{"compound": "excess hydrogen atom in a-Ti47N33O20", "system": "average over simulation cells", "method": "r²SCAN on a learned potential's geometries", "remark": "a learned potential made the glass", "mean hop length along the easiest endless path [Å]": 1.8}
{"compound": "excess fluorine atom in a-Al60Ti40", "system": "average over simulation cells", "method": "r²SCAN on a learned potential's geometries", "remark": "the chain of hops may not join up in DFT; a learned potential made the glass", "mean hop length along the easiest endless path [Å]": 1.6}
{"compound": "an extra O atom in amorphous Ti60Ni40", "system": "mean over cells", "method": "r²SCAN on a learned potential's geometries", "remark": "a learned potential made the glass", "mean hop length along the easiest endless path [Å]": 1.5}
{"compound": "excess helium atom in a-WN", "system": "average over simulation cells", "method": "r²SCAN on a learned potential's geometries", "remark": "a learned potential made the glass", "mean hop length along the easiest endless path [Å]": 2.7}